Simulation summary

H/Si(001)-(2×1) with ε∥ = −1.5%, neutral Pb atom on Si's site, 2.29 nm² cell
functional: HSE06-D3(BJ)//r2SCAN+rVV10
remark: r2SCAN+rVV10 missed its lab check
segregation energy from the ninth atomic layer to the sixth atomic layer (negative if favourable): -0.02 eV

H-covered Si(001)-2×1, strained by −1.5% in its plane, neutral In atom on Si's site, 2.29 nm² cell
functional: RPBE//r2SCAN+rVV10
remark: r2SCAN+rVV10 missed its lab check
segregation energy from the ninth atomic layer to the sixth atomic layer (negative if favourable): -0.02 eV
segregation energy from the ninth atomic layer to the top atomic layer, with that site's H gone to the gas as ½ H2 (negative if favourable): -0.68 eV

clean germanium (001) 2×1 surface under an equibiaxial in-plane strain of −3.0%, neutral Al atom on Ge's site, 1.20 nm² cell
functional: r2SCAN+rVV10
remark: this method missed its lab check
segregation energy from the ninth atomic layer to the sixth atomic layer (negative if favourable): -0.01 eV